Calculated properties

compound; symmetry; system; theory; remark; defect formation energy [eV]; lab value
monoclinic AlBN2; Cm; neutral interstitial B (B_i), 32-atom cell, from the pure elements; r2SCAN; doubtful: it includes the strain energy of another functional's geometry; 3.41; -
monoclinic GeSn3; P2/m; neutral Ge antisite on the Sn site (GeSn) (next to 2 Ge and 2 Sn), 32-atom cell, Sn-rich; PBE+D3(BJ); doubtful: it includes the strain energy of another functional's geometry; -0.13; -
tin zinc oxide Sn2ZnO3; -; neutral Sn antisite on the Zn site (SnZn) in a sheet, 36-atom cell, from the pure elements; SevenNet-l3i5 (machine-learned potential); doubtful: it relaxed to a cell whose proportions differ from the given one's by over 8%; -0.14; -
cubic zirconium cobalt silicide Zr4Co7Si6; Im-3m; neutral vacancy on the Zr sublattice (VZr), 34-atom cell, from the pure elements; PBEsol; -; 4.13; -
orthorhombic barium orthosilicate; Pnma; neutral vacancy on the Ba sublattice (VBa) (20-fold site), 28-atom cell, from the pure elements; BLYP+D3; doubtful: it includes the strain energy of another functional's geometry; 9.06; -
fcc iridium; -; neutral vacancy (VIr), 36-atom cell, from the pure elements; PBEsol; -; 1.92; Ir (Fm-3m): vacancy formation energy = 1.97 eV
rhombohedral CHfNNb; R3m; neutral vacancy on the Nb sublattice (VNb), 28-atom cell, from the pure elements; PET-OMat-S (machine-learned potential); -; 3.07; -
Hf2Ti2C3N; R-3m; neutral Ti vacancy, 32-atom cell, from the pure elements; PBEsol; -; 9.14; -
FeSi-type ruthenium monosilicide; -; neutral vacancy on the Si sublattice (VSi), 32-atom cell, Si-rich; AM05; doubtful: it includes the strain energy of another functional's geometry; 3.55; -
rhombohedral tungsten molybdenum sulfide WMoS4; R3m; neutral vacancy on the W sublattice (VW), 24-atom cell, from the pure elements; PET-MAD-S 1.6+D3(BJ) (machine-learned potential); -; 5.68; -
tetragonal germanium arsenide; -; neutral interstitial Ge (Ge_i), 32-atom cell, As-rich; vdW-DF-cx; doubtful: it includes the strain energy of another functional's geometry; 2.34; -
trigonal GeSiSn2; P3m1; neutral vacancy on the Ge sublattice (VGe) (next to 4 Si), 32-atom cell, from the pure elements; TPSS; doubtful: it includes the strain energy of another functional's geometry; 1.35; -